Q: What does GGA-PBE give for Mo2IrB2 (Pnnm)?
A: The bulk modulus is 308 GPa.

Task: estimate the r²SCAN+rVV10 result for RbTi₂OTe₂ (P4/mmm) (ISPIN = 1).
Answer: bulk modulus 54 GPa

Q: What does r²SCAN+U give for MnAs₂O₆ (P-31m)?
A: The bulk modulus is 153 GPa.

Q: What does r²SCAN give for TaRe₂B₆ (Cmcm)?
A: The bulk modulus is 322 GPa.

Q: What does r²SCAN give for ReO(PO4) (C2/c)?
A: The bulk modulus is 90 GPa.

Task: estimate the r²SCAN result for cerium tribromide (P6₃/m).
Answer: bulk modulus 30 GPa

Task: estimate the r²SCAN result for GdNb₃WC₅ (R3m).
Answer: bulk modulus 275 GPa

Task: estimate the r²SCAN result for Mg4VO5 (I4/m).
Answer: bulk modulus 172 GPa